Formula, Space group, Case, Functional, Result
InGa2Al5N8, No. 156, "neutral nitrogen monovacancy (site 7 of 8), 64-atom cell, from the pure elements", GGA-PBEsol, defect formation enthalpy ΔH_f 4.5 eV
Sr2CaI6, No. 12, "2D form, 1 layer", HSE06+D3, calculated VBM–CBM gap 5.2 eV
KNa2CrO4, No. 121, "barium-on-potassium substitution, 1 in 4", MS1, density of states within about 0.4 eV of the Fermi energy 0.221 states/eV per atom; electron spin polarization in an energy window around E_F 100 %; net spin magnetisation per cell 5 Bohr magnetons; largest atomic spin magnetic moment 1.214 Bohr magnetons
tetragonal silver thiogallate, -, "ruthenium-on-gallium substitution, 1 in 10", HSE, "a 5.718 angstrom; lattice parameter c 10.64 angstrom; doped-site bond distance d_avg, averaged over the 4 nearest neighbours 2.281 angstrom; relative change in mean atomic volume -0.142 %"
titanium dioxide(B), No. 12, "arsenic-on-oxygen substitution (site 2 of 4), 1 in 24", r²SCAN+D3(BJ)-ATM, net spin magnetisation per cell 1 Bohr magnetons; largest atomic spin magnetic moment 0.528 Bohr magnetons
praseodymium cuprate, No. 139, "(100)-oriented surface, 3.9 Å film", GGA-PBEsol, calculated VBM–CBM gap 0.0 eV
Y4PtSe2S, No. 10, "neutral platinum monovacancy, 32-atom cell, from the pure elements", r²SCAN, defect formation enthalpy ΔH_f 2.9 eV
CsGaS3, No. 14, "neutral gallium self-interstitial, 40-atom cell", DSH, calculated electronic gap between occupied and empty levels 2.374 eV; net spin magnetisation per cell 1 Bohr magnetons; largest atomic spin magnetic moment 0.285 Bohr magnetons